First-principles data

With scalar-relativistic LDA, we obtain for an isolated pair of neutral Ru and Ag atoms (lowest electronic state found, head-on collision, by centre-of-mass energy) (remark: not checked against measurements) a turning-point distance for a collision energy of 1 eV of 1.914 angstrom, a turning-point distance for a collision energy of 3 eV of 1.826 angstrom, a turning-point distance for a collision energy of 10 eV of 1.640 angstrom, a turning-point distance for a collision energy of 30 eV of 1.420 angstrom, a turning-point distance for a collision energy of 100 eV of 1.156 angstrom and a turning-point distance for a collision energy of 300 eV of 0.921 angstrom.
With scalar-relativistic Hartree-Fock, we obtain for the isolated neutral Mo–I diatomic system (energies in the center-of-mass system, collision at zero impact parameter, lowest state found) (remark: not checked against measurements) a turning-point distance for a collision energy of 1000 eV of 0.712 angstrom and a turning-point distance for a collision energy of 3000 eV of 0.510 angstrom.
Calculations on the isolated neutral S–Os diatomic system (energies in the center-of-mass system, collision at zero impact parameter, lowest state found) with scalar-relativistic LDA (remark: not checked against measurements) yield a turning-point distance for a collision energy of 300 eV of 0.817 angstrom, a turning-point distance for a collision energy of 1000 eV of 0.585 angstrom and a turning-point distance for a collision energy of 3000 eV of 0.4133 angstrom.
Calculations on the isolated neutral Mg–Rb diatomic system (energies in the center-of-mass system, collision at zero impact parameter, lowest state found) with scalar-relativistic r2SCAN (remark: not checked against measurements) yield a turning-point distance for a collision energy of 1000 eV of 0.4881 angstrom and a turning-point distance for a collision energy of 3000 eV of 0.3181 angstrom.